Calculated properties

r²SCAN+rVV10 gives CsSbSe2Te2 (P-1, #2) (temperature: 300) a lattice contribution to the thermal conductivity at 300 K, maximized over direction (Boltzmann equation, r2SCAN functional) of 0.60 W/(m K), a directionally averaged lattice thermal conductivity κ_l at 300 K for a monoisotopic composition (Peierls–Boltzmann equation, r2SCAN) of 0.47 W/(m K), a 4ph scattering rate Γ_4ph normalised by the total rate for heat-carrying modes at 300 K (BTE with r2SCAN force constants) of 14.1 %, a MFP below which phonons contribute 50% of κ_lat at 300 K (r²SCAN, BTE) of 7.3 nm, a lattice thermal conductivity along the a axis at 300 K from the Boltzmann transport equation with r2SCAN of 0.52 W/(m K) and a component of the lattice thermal conductivity tensor along b at 300 K (DFT-r2SCAN, BTE) of 0.41 W/(m K).

DFT-r2SCAN predicts that AlO6TeY (P312, #149) has a crystal density of 5.28 g/cm^3, a formation energy with respect to competing phases of -11 meV/atom and a cohesive energy E_c of 5.60 eV per atom.

DFT-r2SCAN predicts that Ca2MgPd2 (Immm, #71) has a crystal density of 4.65 g/cm^3, a formation energy with respect to competing phases of -13 meV/atom, a cohesive energy E_c of 3.47 eV per atom and a DOS at E_F of 0.41 per eV per atom.

DFT-r2SCAN gives Li3Pd4Be16Al (R3m) a mean atomic volume of 9.7 Å³ per atom.